formula, symmetry, case, method, remark, result
substitutional nitrogen impurity (N_O) in amorphous In-Ga-Zn-O of composition In:Ga:Zn = 3:1:1, -, "fourfold O site in the pristine host, with Zn at 2.07 Å and In at 2.12, 2.16 and 2.22 Å", HSE06 hybrid DFT, "a learned potential made the glass; not checked against measurements, and a related check on crystals missed; one site in one model", reaction energy ΔE for V_O (charge 0) + ½N2 → filled site (charge -1) with E_F at the conduction band minimum (negative if favourable) 0.12 eV; reaction energy ΔE for V_O (charge +2) + ½N2 → filled site (charge -1) with E_F at the conduction band minimum (negative if favourable) 0.07 eV
an isolated pair of neutral Cr and Pb atoms, -, "lowest electronic state found, relative to the separate atoms", scalar-relativistic MP2, "not checked against measurements; lacks spin-orbit coupling, which matters here", interaction energy at a separation of 1 Å 189.5 eV; interaction energy at a separation of 1.1 Å 126.2 eV; interaction energy at a separation of 1.2 Å 84.74 eV; interaction energy at a separation of 1.3 Å 56.57 eV; interaction energy at a separation of 1.4 Å 37.26 eV; interaction energy at a separation of 1.5 Å 25.33 eV
wurtzite GaN, P63mc, "Sc on Ga's site next to interstitial H, charge -1, Cs symmetry, atom: the defect's H, with 2 Ga and 1 Sc as neighbours", r2SCAN meta-GGA, -, "on-site IFC along the stiffest principal axis (rest of the lattice fixed) 9.81 eV/Å²; intermediate principal value of the onsite force-constant tensor Φ_ii (all other atoms clamped) 6.73 eV/Å²; self-force constant along the softest principal axis with the rest of the lattice frozen 5.10 eV/Å²; ΔZPE (H − D, harmonic approximation) 75 meV"
"In-Ga-Zn oxide (amorphous, 4:2:3 metal atomic ratio)", -, "Ga atom (with a share of the trapped electrons; neighbours O at 1.87, 1.94, 1.97 and 2.32 Å; nearest metal In at 2.78 Å; 1.45 Å from the defect) at an O vacancy (charge 0; the missing O was bonded to 2 In and 1 Ga; nearest metals Ga at 1.4 Å, In at 1.8 Å, In at 2.3 Å, Zn at 2.7 Å and Zn at 3.4 Å)", LAK on r²SCAN geometries, "such values missed their lab check; a learned potential made the glass; the sign means little, as η is near 1", C_Q(⁷¹Ga) -12.2 MHz; η (EFG) 0.90
the reaction CO2* → CO* + O* on Ir(111) precovered with 5.8 CO per nm², -, 1.03 nm² cell, rev-vdW-DF2, -, "O–C distance in the transition state, breaking bond 1.81 Å; magnitude of the imaginary vibrational wavenumber at the saddle point, slab kept rigid 397 cm⁻¹; Bader charge on the adsorbate in the transition state (net) -0.74 e; change in forward activation energy on including zero-point energy -0.06 eV"
16-cation-layer free-standing (210) slab of NaCl-type MgO (Fm-3m), -, clean surface, r²SCAN+rVV10, not checked against measurements, "cation layer 7–8 spacing (surface layer = 1, avg. of both sides) 0.938 Å; cation layer 8–9 spacing (surface layer = 1, avg. of both sides) 0.931 Å"
Si in place of one Ti atom 2.8 Å below the Si/Ti-terminated C54-TiSi2(131) surface, -, "axes a < b < c, Si relaxes off the site", rev-vdW-DF2, "metastable, as a structure with a displaced host atom lies lower", signed vertical distance of Si above the clean slab's top atoms -1.67 Å; off-center displacement of Si 1.35 Å; distance d(Si–Si) to the nearest Si 2.41 Å; nearest-neighbor Si–Ti distance 2.44 Å; atoms-in-molecules (AIM) charge of silicon -0.27 e; largest atomic displacement in the host lattice 1.01 Å
IGZO, "P2/m, No. 10", "interstitial Ga, cation-ordered structure, total magnetic moment 1 μB for q = +2 and 0 μB for q = +1, metastable configuration at q = +2", r2SCAN meta-GGA, one charge is never the lowest (negative U); the same atoms are lower as another defect; from an extrapolated curve; such values missed their lab check, "Franck–Condon shift d_FC in charge state +1, from the geometry of charge state +2 0.52 eV; mean number of phonons emitted (Huang–Rhys factor) on relaxing in charge state +1 from the charge +2 geometry 11"
silicon, -, "defect pair of a substitutional In atom and a substitutional Ga atom, charge -1, spin 1/2, about C3v symmetry, nucleus: Si with 3 Si at 2.33 to 2.34 Å and 1 In at 2.52 Å, 4.2 Å from the atom with the most spin, mean of 3 alike", PBEsol on HSE06 geometries, -, net spin within the atom's Voronoi cell 0.031 electrons
a-In-Ga-Zn-O (In:Ga:Zn = 3:1:2) containing an O_i defect, -, "site relaxing to a peroxide at q = 0, d(O–Ga) = 1.92 Å and d(O–Zn) = 1.98 Å on the first O, d(O–Ga) = 2.02, 2.09 Å on the second", r2SCAN meta-GGA, "a learned potential made the glass; not checked against measurements, and a related check on crystals missed; a single hole may be bound too weakly; one site in one model", charge-state transition level (−1/0) under the CBM 0.11 eV; charge-state transition level (−2/−1) under the CBM 0.80 eV; charge-state transition level (−1/0) referenced to the VBM 0.96 eV; charge-state transition level (−2/−1) referenced to the VBM 0.28 eV
"Si,Sn-codoped polar orthorhombic HfO2 (Pca2₁) with 3.12% Si and 3.12% Sn on the cation sites", -, "mechanically free, single Hf30SiSnO64 SQS, monodomain, long axis as 1, polarization as 3, sign of P taken from the fluorite reference", HSE06 hybrid DFT, not checked against measurements, elastic stiffness C44 90 GPa; elastic stiffness C55 60 GPa; elastic stiffness C66 112 GPa
the aqueous reaction HCl + GaCl2(PH2)(H2O) → PH3 + GaCl3(H2O), -, "undissociated molecules at 1 mol/L in pure water, no explicit solvent", r²SCAN-D4/SMD//B3LYP-D4, checked against only a few measurements, G(products) − G(reactants) at 25 °C -67.6 kJ/mol